- OH/H-terminated Si(100)-(2×1) (one of each per dimer, all OH on the same side of the dimer row), surface Si atom (bonded to O and Si, and to 2 O of the adsorbate; 0.3 Å below the adsorbate-free surface's top heavy atom) beside reacted H2O2 (split into 2 × OH (on Si)), surface concentration Γ = 0.85 nm⁻²: PBEsol ΔSCF on r2SCAN+rVV10 geometries (remark: other products may be lower) core-level Si 2p3/2 binding energy (from the vacuum level of the adsorbate-free surface, calibrated to one measured line) 106.12 eV, core-level Si 2p3/2 binding-energy shift (relative to the substrate's own line) 2.41 eV